Simulation summary

compound	case	method	remark	ΔE_ads for the molecularly adsorbed state (negative = stable) [eV]
bare Ru(0001) surface	tetrakis(tert-butoxo)hafnium adsorbed on a full inhibitor layer of butanal (bound by butanal → C4H7O* + ½ H2; 3.8 per nm²), less one molecule per cell,, A = 1.57 nm² per cell	r2SCAN+rVV10	not checked against measurements; the inhibitors move aside, over an unknown barrier	-1.27
bare Mo(110) surface	MoCl5 adsorbed on a full inhibitor layer of acetone (bound by acetone → C3H5O* + ½ H2; 4.6 per nm²), less one molecule per cell,, A = 1.54 nm² per cell	rev-vdW-DF2//r2SCAN+rVV10	not checked against measurements; the inhibitors move aside, over an unknown barrier	-4.26
amorphous SiO2 with 4.1 OH per nm²	tetrakis(ethylmethylamido)hafnium adsorbed on a full inhibitor layer of (dimethylamino)trimethylsilane (bound by SiMe3(NMe2) + H* → SiC3H9* + C2H7N; 2.8 per nm²), 1.45 nm² cell	optB88-vdW//r2SCAN+rVV10	not checked against measurements; one patch of a glass that a learned potential made; the slab has a lower form	-1.07
bare Pt(111) surface	tetrakis(dimethylamido)hafnium adsorbed on a full inhibitor layer of bis(dimethylamino)dimethylsilane (bound by SiMe2(NMe2)2 → SiC6H17N2* + ½ H2; 1.2 per nm²), A = 1.67 nm² per cell	optB88-vdW//r2SCAN+rVV10	not checked against measurements	-1.31
non-crystalline Si₃N₄ with 4.3 surface NH₂ and 4.3 surface NH per square nanometer	Mo(C6H6)2 adsorbed on a full inhibitor layer of acetic acid (bound by AcOH + NH2* → C2H3O2* + NH3; 4.3 per nm²), less one molecule per cell,, A = 1.16 nm² per cell	ωB97M-V//r2SCAN+rVV10	not checked against measurements; a structure isn't fully relaxed; one patch of a glass that a learned potential made; the slab has a lower form	-0.95
TiN(111) with θ(O) = 1 at the next N sites and θ(H) = 1/3 on top of the O	HfCl4 adsorbed on a full inhibitor layer of trimethoxy(propyl)silane (bound by Si(nPr)(OMe)3 + H* → SiC5H13O2* + CH4O; 1.8 per nm²), A = 1.62 nm² per cell	optB88-vdW//r2SCAN+rVV10	not checked against measurements	-0.76
bare Cu(111) surface	bis(cyclopentadienyl)dimethylhafnium adsorbed, A = 0.88 nm² per cell	rev-vdW-DF2//r2SCAN+rVV10	this method missed its lab check on desorption	-0.69
OH-terminated amorphous Al₂O₃ (7.2 OH nm⁻²)	(benzene)(1,3-cyclohexadiene)ruthenium adsorbed, A = 1.11 nm² per cell	HSE06-D3(BJ)//r2SCAN+rVV10	not checked against measurements; includes a surface proton's move; one patch of a glass that a learned potential made; the slab has a lower form	-1.10
W native oxide, modeled as a-WO₃ with 4.1 OH/nm²	Mo(C6H6)2 adsorbed, A = 1.46 nm² per cell	optB88-vdW//r2SCAN+rVV10	not checked against measurements; a structure isn't fully relaxed; an electron probably moves on adsorption; may be too low, as electrons probably enter the slab's coarsely sampled conduction band; one patch of a glass that a learned potential made; the adsorbed molecule is an ion	-1.57
OH-terminated amorphous Ta₂O₅ (4.7 OH nm⁻²)	trichloro(cyclopentadienyl)hafnium adsorbed, A = 1.27 nm² per cell	rev-vdW-DF2//r2SCAN+rVV10	not checked against measurements; includes a surface proton's move; one patch of a glass that a learned potential made; the slab has a lower form	-1.81
OH-terminated amorphous HfO₂ (6.7 OH nm⁻²)	tetrakis(dimethylamido)hafnium adsorbed on a full inhibitor layer of (dimethylamino)trimethylsilane (bound by SiMe3(NMe2) + H* → SiC3H9* + C2H7N; 2.5 per nm²), less one molecule per cell,, A = 1.19 nm² per cell	optB88-vdW//r2SCAN+rVV10	not checked against measurements; one patch of a glass that a learned potential made	-1.33
a-Si₂N₂O surface with 1.7 NH₂ nm⁻², 3.4 OH nm⁻² and 3.4 NH nm⁻²	GeH4 adsorbed, A = 1.18 nm² per cell	rev-vdW-DF2//r2SCAN+rVV10	not checked against measurements; one patch of a glass that a learned potential made; the slab has a lower form	-0.24